Computed values

When Fe on Ga's site next to interstitial N in wurtzite GaN (space group P63mc) (in its lowest form at each charge) is calculated with DFT-HSE06 (remark: not checked against measurements), the transition level above the valence band top at a hydrostatic volume change of -1.5% (0/-1) is 2.561 eV, the transition level above the valence band top at a hydrostatic volume change of +1.5% (0/-1) is 2.574 eV, the transition level above the valence band top at -2% biaxial strain in the (001) plane (0/-1) is 2.770 eV, the transition level above the valence band top at +2% biaxial strain in the (001) plane (0/-1) is 2.252 eV, the transition level above the valence band top at -1% strain under uniaxial stress along [100] in the most favourable orientation (0/-1) is 2.579 eV and the transition level above the valence band top at +1% strain under uniaxial stress along [100] in the most favourable orientation (0/-1) is 2.481 eV.
When Sn at the Mo(110)/bilayer graphene coincidence interface (one solute per 1.12 nm² of interface, 16:22 surface-cell match, rotation angle 6.2°, graphene under -0.1% and -2.6% in-plane strain) is calculated with RPBE+D4 (remark: the same calculation in r2SCAN missed its lab check; an idealized interface, with no sites tried inside the graphene; its dispersion energy is unsure; its electronic state is unsure), the Rice-Wang change in the work of separation per solute atom (negative if embrittling) (solute on the graphene fracture surface) is 3.86 eV.